DFT results

According to LDA, an isolated sheet of TiVSe2Te2 [Pm] (1 layer) has a density of states within about 0.2 eV of the Fermi energy of 0.662 states/eV per atom, a spin polarization P close to the Fermi level of 34.23 % and a largest atomic spin magnetic moment of 0.956 μB.